DFT results

We ran vdW-DF2 on atomic H adsorbed on Ru(0001), with a quarter layer of O in hcp hollows (2×2) (coverage 0.99 per nm²) and found that its d_min(H_ads-Ru_surf) is 1.88 Å.